Simulation summary

InGaZnO$_4$ (P2/m), Mg-W pair (Mg$_{\mathrm{Zn}}$–W$_{\mathrm{In}}$), Ga and Zn ordered in rows, charge +2, spin 1/2, on the In site with 6 O at a mean 2.19 Å, about C1 symmetry, nucleus: Zn with 4 O at 1.96 to 2.06 Å, 3.57 Å from the atom with the most spin / HSE06 (remark: sensitive to the k-mesh; the isotropic part lacks core polarization) / ⁶⁷Zn HFC tensor eigenvalue of least magnitude: 3.94 MHz / middle ⁶⁷Zn A-tensor principal value (ordered by magnitude): 3.98 MHz / ⁶⁷Zn principal hyperfine coupling constant (largest in magnitude): 4.80 MHz
bixbyite In2O3 (Ia-3), Sn on In's site next to Zn on In's site, charge +1, spin 1/2, on the In site with 6 O at a mean 2.19 Å and the In site with 6 O at a mean 2.19 Å, about C1 symmetry, nucleus: Zn with 4 O at 2.01 to 2.15 Å, part of the defect, 2.63 Å from the atom with the most spin / HSE06 (remark: a lower, rearranged state exists; the isotropic part lacks core polarization) / ⁶⁷Zn HFC tensor eigenvalue of least magnitude: -16.3 MHz / middle ⁶⁷Zn A-tensor principal value (ordered by magnitude): -19.7 MHz / ⁶⁷Zn principal hyperfine coupling constant (largest in magnitude): -20.4 MHz